Formula	Space group	System	Method	Remark	Result
formation of Mo(s) and 2 Cl2(g) from MoCl4(g)	-	-	rev-vdW-DF2	this method missed its lab check, putting depositions too far uphill	electronic contribution to the reaction energy 3.91 eV; ΔrG at 200 °C, pi = 1 bar for every gas 3.43 eV; ΔrG at 300 °C, pi = 1 bar for every gas 3.34 eV; ΔrG at 400 °C, pi = 1 bar for every gas 3.25 eV
α-cristobalite SiO2(101) surface with 4.9 OCH3 groups per nm²	-	-	PBEsol ΔSCF on r2SCAN+rVV10 geometries	its lab check passed, but had no case like this	interior Si 2p3/2 BE (depth ≈ 5 Å, vs. E_vac, one-point calibration to experiment) 107.39 eV; interior O 1s BE (depth ≈ 5 Å, vs. E_vac, one-point calibration to experiment) 536.86 eV
reaction Ru(chd)(CO)3(g) + SiCl4(g) + H2(g) → RuSi(s) + C6H6(g) + 3 CO(g) + 4 HCl(g)	-	chd: 1,3-cyclohexadiene	ωB97M-V with measured sublimation enthalpies and rev-vdW-DF2's formation energy of the solid	this method missed its lab check	ΔH(298 K) of reaction 2.89 eV
ordered Hf0.5Zr0.5O2	Pc, #7	Al-N pair (Al(Zr)–N(O)), ordered phase of the alloy, minimum-energy defect configuration at each q	DFT-HSE06	the supercell may bias an open shell's anisotropy; not checked against measurements	(+3/+1) charge transition level above the VBM at -1.5% hydrostatic volume change 2.059 eV; (+3/+1) charge transition level above the VBM at +1.5% hydrostatic volume change 2.072 eV; Fermi level above EV at which the stable charge state changes between +3 and +1, with -2% biaxial strain in the (001) plane 2.002 eV; Fermi level above EV at which the stable charge state changes between +3 and +1, with +2% biaxial strain in the (001) plane 2.131 eV; (+3/+1) charge transition level above the VBM at -1% strain under uniaxial stress along [100] 2.033 eV; (+3/+1) charge transition level above the VBM at +1% strain under uniaxial stress along [100] 2.089 eV
polar orthorhombic (Pca21) HfO2 with Ta on 12.5% of the cation sites and N on 6.25% of the anion sites	-	fully relaxed (zero stress), one Hf28Ta4O60N4 SQS realization, single ferroelectric domain, Voigt axes 1 ∥ long lattice vector and 3 ∥ P counted from fluorite	DFT (LDA)	not checked against measurements	stiffness tensor element c11 440 GPa; stiffness tensor element c22 429 GPa; stiffness tensor element c33 423 GPa; stiffness tensor element c23 148 GPa; stiffness tensor element c13 139 GPa; stiffness tensor element c12 173 GPa
(210) twin interface in monoclinic ZrO2	-	-	DFT-PBEsol	not checked against measurements; the cut leaves faces that lie above the crystal's plain ones	work of separation of the interface 1.91 J/m2
tungsten (W)	Im-3m, #229	migration of a substitutional Re impurity atom into a neighboring V_W, hop length 2.74 Å, hop vector (0.5, 0.5, 0.5) in units of the lattice vectors a, b, c	PBEsol + a wind-force scattering model	the same calculation in r2SCAN missed its lab check; the calculated sign isn't robust; its sign is often wrong in transition metals	K (= Z*w·ρ, j ∥ jump direction, negative along the electron flow) -1 micro-ohm cm
transition state for the gas-phase silylation reaction Hf(CH3O)4 + SiH4 → Hf(CH3O)3(SiH3) + CH3OH	-	on the singlet potential energy surface	ωB97X-D3(BJ)	-	Hf-O distance (breaking bond) 2.15 Å; Mayer bond order of the breaking Hf–O bond 0.53; H-Si distance (breaking bond) 1.94 Å; Mayer bond order of the breaking H–Si bond 0.40; length of the developing hafnium–silicon bond 2.98 Å; Mayer bond order of the incipient Hf···Si bond 0.39
Si-doped m-HfO2 (space group P21/c), 3.12 cat.% Si, with uncompensated O vacancies at 3.12% of O sites	-	fully relaxed, single Hf31SiO62 SQS	r2SCAN+rVV10	not checked against measurements	mean static relative permittivity at constant strain 18.1; ε∞ (mean) 4.88; smallest principal static relative permittivity, strain-clamped 14.4; second-largest principal static permittivity at constant strain 18.0; largest principal static dielectric constant at fixed strain 21.8
beta-Si3N4	P63/m	Ir on Si's site, net spin 2 μB at charge -1 and 1 μB at charge -2	DD-r2SCAN	the spin is unsure; such values missed their lab check	emission FWHM at 0 K for electron capture in charge state -1 0.40 eV; full width at half maximum of the emission band at 0 K for hole capture at charge -2 0.47 eV
cobalt disilicide (CoSi2)	Fm-3m, #225	off-center F on the Si site	RPBE + defect scattering theory	not checked against measurements	residual resistivity per atomic percent in the dilute limit 18.0 μΩ cm per at.%
polar orthorhombic (Pca21) ZrO2 with Sn on 6.25% of the cation sites	-	fully relaxed (zero stress), one Zr30Sn2O64 SQS realization, single ferroelectric domain, Voigt axes 1 ∥ long lattice vector and 3 ∥ P counted from fluorite	DFT-HSE06	not checked against measurements	stiffness tensor element c44 88 GPa; stiffness tensor element c55 70 GPa; stiffness tensor element c66 115 GPa
reaction Ni(dmap)* → Ni* + dmap* on Ni(111)	-	dmap: 1-dimethylamino-2-propoxide	rev-vdW-DF2	this method missed its lab check; close to its periodic image, so may depend on the cell's size; no saddle, as the path falls straight to the products	maximum energy along the proposed reaction path, relative to the adsorbed reactant 0.76 eV
clean (10-10)-oriented AlN surface	-	surface N atom (bonded to 3 Al, and to Al of the adsorbate; 0.2 Å above the adsorbate-free surface's top heavy atom; one of 2 alike) beside reacted AlMe2Cl (split into CH3AlCl (on Al and N) and CH3 (on Al)), θ = 1.08 nm⁻²	PBEsol ΔSCF on r2SCAN+rVV10 geometries	its lab check passed, but had no case like this; other products may be lower	nitrogen 1s ionisation energy referred to the adsorbate-free surface's vacuum level after calibration against a single measured line 401.51 eV; N 1s binding energy shift relative to the substrate peak 0.15 eV
N interstitial at the Σ5 (210)[001] symmetric tilt GB of L12 Al3Sc	-	0.89 solute atoms/nm²	DFT-r2SCAN	not checked against measurements	minimum E_seg with respect to an equivalent bulk Al3Sc site (negative if bound) -0.75 eV
reaction Ru(chd)(CO)* → Ru(CO)* + chd* on Ru(10-15)	-	chd: 1,3-cyclohexadiene	harmonic transition-state theory on optB88-vdW//rev-vdW-DF2	the same calculation in rev-vdW-DF2 missed its lab check on barriers	200 °C forward rate constant, log10(k/s⁻¹) 6.8; 300 °C forward rate constant, log10(k/s⁻¹) 8.0; 400 °C forward rate constant, log10(k/s⁻¹) 8.9; lg(k_rev/s⁻¹) at 300 °C, site-normalised, unit coverages 4.3
w-AlN with 8.33% La on the cation sublattice, ordered as complete columns parallel to c	-	free of stress, Al44La4N48 per cell, easiest unconstrained route found for 180° polarization switching in 48 formula units	DFT-r2SCAN	not checked against measurements	polarization reversal barrier 73.4 meV per formula unit
loss of one H atom from adsorbed OOH to the Rh(111) surface, leaving O2* and H*	-	-	harmonic transition-state theory on optB88-vdW//rev-vdW-DF2	the same calculation in rev-vdW-DF2 missed its lab check on barriers; the barrier may be far too high, as the path may not begin at the reactant's lowest pose; only an estimate, as no saddle converged	lg(k_rev/s⁻¹) at 300 °C, site-normalised, unit coverages 6.4
monoclinic HfO2	P21/c	N on O's site, threefold O site, charge -1, no free-carrier scattering, 1e20 defects/cm³, averaged over directions	PBEsol (partly with r2SCAN force constants) + T-matrix and Boltzmann transport	the same calculation in r2SCAN missed its lab check on dopants that give free carriers; the defect's scattering is probably a little low; the host's anharmonic force constants fit less well than usual	κph at room temperature for a 20 nm phonon-boundary scattering length 5.23 W m⁻¹ K⁻¹; κph at room temperature for a 100 nm phonon-boundary scattering length 8.23 W m⁻¹ K⁻¹; κph at room temperature for a 1000 nm phonon-boundary scattering length 11.4 W m⁻¹ K⁻¹
zinc telluride (ZnTe)	F-43m, #216	1/2⟨110⟩{001} edge dislocation, dislocation with b = 1/2⟨110⟩ lying along ⟨110⟩ in the (001) slip plane, lowest-lying core structure located, periodic dipole model, 21 Å between cores	DFT-r2SCAN	not checked against measurements; the crystal between the cell's cores is strongly sheared	smallest Zn-Te bond distance at the Zn core 2.53 Å; d_max(Zn–Te) at the Zn core 2.88 Å; homonuclear Zn-Zn bond length, Zn core 2.33 Å
gas-phase silylation Ir(EtCp)(cod) + SiH4 → Ir(SiH3)(cod) + EtCpH	-	EtCpH: 1-ethylcyclopentadiene, cod: 1,5-cyclooctadiene	PBE0-D3(BJ)//ωB97X-D3(BJ)	not checked against measurements	enthalpy change from reactants to products at 298 K 196.3 kJ/mol
[Ir(NH3)5(H2O)]³⁺(aq)	-	singlet with an octahedral ligand arrangement	ωB97M-V/SMD//B3LYP-D4 with no outer waters	-	lowest Wiberg bond order from Ir to ammonia 0.44; highest Wiberg bond order from Ir to ammonia 0.53; WBI(Ir–OH₂) 0.30
the bcc Mo(110) / 11 atomic planes of N-terminated rock-salt TiN(111) / bcc Mo(110) junction	-	listed from the bottom up, matched at 10:9:10 surface cells, strained by up to 0.9%, close-packed rows parallel	DFT-r2SCAN	an idealized interface	TiN/upper Mo interfacial interlayer spacing 1.24 Å; closest N-Mo approach between the TiN and the upper Mo 2.07 Å; closest Ti-Mo approach between the TiN and the upper Mo 2.91 Å
SnO2 (P42/mnm) doped on the Sn site at an atomic ratio W/(W + Sn) = 2.08% (5.7×10²⁰ cm⁻³)	-	periodic charge-neutral doping, pristine r2SCAN lattice constants, SOC not included	LAK on r2SCAN geometries	not checked against measurements; one dopant per cell can't show mixed charge states	ratio of free-electron concentration to dopant concentration 1